α-cristobalite SiO₂(101) with a single-silanol density of 4.9 nm⁻², band of the torsion of OH bonded to Hf (mixed with the motion of the slab's own bonds; one mode per cell) at the reacting site after the step O-Hf(C5H5)2Cl* + H2O → O-Hf(C5H5)2(OH)* + HCl (earlier: HfCp2Cl2 binds at O-H and loses Cl as HCl), 1.6 nm² cell by DFT-PBEsol (remark: such values missed their lab check in r2SCAN+rVV10; another conformer than in r2SCAN+rVV10; the product may have lower forms; less sure, as it couples to atoms that were held) → harmonic wavenumber 584 cm-1
(101̄0) surface of β-Si₃N₄ bearing 4.5 NH₂ and 4.5 NH per square nanometer, band of the antisymmetric N-H stretch of NH2 bonded to Si (one mode per cell) at the reacting site after the step N-H* + Hf(NMe2)4 → N-Hf(NMe2)3* + HNMe2, 1.3 nm² cell by rev-vdW-DF2 (remark: such values missed their lab check in r2SCAN+rVV10; the product may have lower forms) → harmonic wavenumber 3511 cm-1